First-principles data

Compound  Symmetry  System  Functional  Remark  Result
ScV4N5  P4/mmm, No. 123  (101)-oriented surface, 8.5-Å-thick slab  GGA-PBE  doubtful: the cells may differ in a second way, such as a distortion that only some of them made, so their differences needn't come from the stated change  density of states within about 0.2 eV of the Fermi level 0.628 states/eV per atom
In  Im-3m, No. 229  (111)-oriented surface, 9.9-Å-thick slab  GGA-PBEsol  doubtful  density of states within about 0.2 eV of the Fermi level 0.375 states/eV per atom
W3Ge2Si4  C2/m, No. 12  (010)-oriented surface, 9.2-Å-thick slab  RPBE  -  density of states within about 0.2 eV of the Fermi level 0.575 states/eV per atom
ordered Hf0.5Ti0.5N  P4/nmm, No. 129  (100)-oriented surface, 9.4-Å-thick slab  SCAN  -  density of states within about 0.2 eV of the Fermi level 0.356 states/eV per atom
Ta2NbC3  Immm, No. 71  -  GGA-PBE  -  density of states within about 0.2 eV of the Fermi level 0.321 states/eV per atom
SrCdAlSi2  P3m1, No. 156  -  GGA-PBE  -  density of states within about 0.2 eV of the Fermi level 0.408 states/eV per atom; shear modulus (Hill average) 24.06 GPa; Young's modulus (Hill average) 62.32 GPa; elastic constant C11 87.97 GPa; elastic constant C12 39.37 GPa; elastic constant C13 30.67 GPa
Ti2CN  R-3m  (11-20) surface, 6.1 Å film  GGA-PBE  -  density of states within about 0.2 eV of the Fermi level 0.557 states/eV per atom
ReSb4  P-1, No. 2  (010)-oriented surface, 12.9-Å-thick slab  optB88-vdW  -  density of states within about 0.2 eV of the Fermi level 0.486 states/eV per atom
ordered NbAs0.5P0.5  Imm2, No. 44  -  optB88-vdW  -  density of states within about 0.2 eV of the Fermi level 0.173 states/eV per atom
TiMoSi2  P21/m  -  optB88-vdW  -  density of states within about 0.2 eV of the Fermi level 0.577 states/eV per atom
rocksalt TiN  -  (001)-oriented surface, 6.3-Å-thick slab  r²SCAN  -  density of states within about 0.2 eV of the Fermi level 0.365 states/eV per atom
Cu2As  P4/nmm  (001) surface, 5.9 Å film  PBE+D3(BJ)  -  density of states within about 0.2 eV of the Fermi level 0.450 states/eV per atom
Sn2WCrS8  Pmm2, No. 25  two-dimensional crystal, number of layers: 1  r²SCAN  -  density of states within about 0.2 eV of the Fermi level 0.392 states/eV per atom
rocksalt HfN  -  (001)-oriented surface, 4.5-Å-thick slab  GGA-PBE  -  density of states within about 0.2 eV of the Fermi level 0.470 states/eV per atom
FePdNi2  I4/mmm  (100) surface, 3.6 Å film  GGA-PBEsol  -  density of states within about 0.2 eV of the Fermi level 1.192 states/eV per atom; spin polarisation near the Fermi level -66.86 %; largest spin moment on one atom 3.016 μB
ordered MnSe0.5Te0.5  R3m, No. 160  -  GGA-PBEsol  not the ground state  density of states within about 0.2 eV of the Fermi level 0.573 states/eV per atom; mean Fermi velocity 2.102 10⁵ m/s; spin polarisation near the Fermi level -44.68 %; largest spin moment on one atom 4.187 μB
Ru2FePb  Fm-3m, No. 225  -  GGA-PBEsol  doubtful  density of states within about 0.2 eV of the Fermi level 0.565 states/eV per atom; spin polarisation near the Fermi level 51.37 %
HfVO4  Cmmm, No. 65  (010)-oriented surface, 10.0-Å-thick slab  GGA-PBE  -  density of states within about 0.2 eV of the Fermi level 0.347 states/eV per atom; largest spin moment on one atom 1.309 μB
SrNi2As2  -  (101) film, about 8 Å thick (on the ordered crystal's own axes), with Ge for the outermost As  PW91  -  density of states within about 0.2 eV of the Fermi level 0.486 states/eV per atom
NbW2  I4/mmm, No. 139  (001)-oriented surface, 19.4-Å-thick slab  GGA-PBE  -  density of states within about 0.2 eV of the Fermi level 1.034 states/eV per atom
WCr2P3  P-6m2, No. 187  (11-20)-oriented surface, 6.2-Å-thick slab  GGA-PBE  doubtful  density of states within about 0.2 eV of the Fermi level 1.010 states/eV per atom
CoZrP2  P4/nmm  (100) surface, 3.6 Å film  GGA-PBE  -  density of states within about 0.2 eV of the Fermi level 0.475 states/eV per atom
Li2AgAl  F-43m, No. 216  -  GGA-PBE  -  density of states within about 0.2 eV of the Fermi level 0.319 states/eV per atom; mean Fermi velocity 10.06 10⁵ m/s
tetragonal WSi2  I4/mmm  (110) surface, 6.8 Å film  GGA-PBEsol  -  density of states within about 0.2 eV of the Fermi level 0.679 states/eV per atom